{"formula": "CCN(ads) → CN(ads) + C(ads) on mixed-terminated (Al/Ir) IrAl(110)", "xc": "optB88-vdW//rev-vdW-DF2", "remark": "the same calculation in rev-vdW-DF2 missed its lab check; the surface itself rearranges", "activation energy from the adsorbed reactant [eV]": 1.28}